Calculated properties

harmonic transition-state theory on RPBE//rev-vdW-DF2 predicts that the reaction CHNH2* → NH2* + CH* on Si-terminated C54-TiSi2(111) has a log10 of the forward rate constant in s⁻¹ (200 °C) of 1.6, a log10 of the forward rate constant in s⁻¹ (300 °C) of 3.6, a log10 of the forward rate constant in s⁻¹ (400 °C) of 5.0 and a log10 of the backward rate constant in s⁻¹ (300 °C, per site at unit coverages) of -4.1.
DFT-r2SCAN predicts that an O atom (bonded to 3 In; 3.37 Å from the defect) at an O vacancy holding two H (charge +2; as one H on metal and a hydroxyl; the missing O was bonded to 4 In; nearest metals In at 2.0 Å, In at 2.3 Å, In at 2.4 Å, In at 3.0 Å and In at 3.7 Å) in amorphous form of In2O3 (remark: such values missed their lab check; a learned potential made the glass) has a quadrupole coupling C_Q of ¹⁷O of 3.19 MHz and a field-gradient asymmetry η of 0.70.